DFT results

Task: estimate the DFT (r2SCAN) result for the N<sub>B</sub> defect in Sc<sub>3</sub>BIn (No. 166) (1 in 7).
Answer: lattice constant a 6.572 Å, lattice constant c 8.042 Å, mean distance from the doped site to its 6 nearest neighbours 2.270 Å and change in volume per atom -2.240 %

Task: estimate the DFT (PBE) result for the Sc<sub>Ba</sub> defect (site 1 of 2) in Ru<sub>2</sub>ZrBa<sub>3</sub>O<sub>9</sub> (No. 194) (1 in 6).
Answer: lattice constant a 5.803 Å, lattice constant c 14.40 Å and change in volume per atom -1.442 %

Task: estimate the DFT (PBE) result for a (111) film of Zr3Al (about 8 Å thick).
Answer: lattice constant a 6.196 Å, mean distance to the nearest neighbour 3.016 Å and height between the outermost atoms 5.013 Å

Q: What does DFT (r2SCAN) give for the Cl<sub>O</sub> defect (site 3 of 3) in a sheet of SbAsO<sub>4</sub> (1 in 16)?
A: The lattice constant a is 5.367 Å, the lattice constant b is 6.923 Å, the height between the outermost atoms is 3.292 Å, the mean distance from the doped site to its nearest neighbour is 2.456 Å and the change in area per atom is 9.610 %.